Al2CuLa (F-43m, cubic) by r2SCAN -> E_form -0.19 eV per atom
Mg2O8PbSnZn2 (C2/m, monoclinic) by HSE06 -> E_form -1.77 eV per atom
In2NOSc4Zr2 (I4/mmm, tetragonal) by rMS-RPBEl -> E_form -1.17 eV per atom
CoIr3W2 (R-3m, rhombohedral) by AM05 (remark: not the ground state) -> E_form 0.15 eV per atom
As2Ba3O8 (R-3m, rhombohedral) by LDA (remark: doubtful: it includes the strain energy of another functional's geometry) -> E_form -2.54 eV per atom; vs expt.: formation enthalpy = -3421.7 kJ/mol (298.15 K)
orthorhombic AgCNS (Pnnm) by r2SCAN -> E_form 0.18 eV per atom; vs expt.: AgCNS (thiocyanate, C2/c): formation enthalpy = 21 kcal/mol (298 K)
HgNa2S3SiTe (Cm, monoclinic) by PBEsol -> E_form -0.68 eV per atom
Fe2NiPt5 (I4/mmm, tetragonal) by BEEF-vdW -> E_form -0.19 eV per atom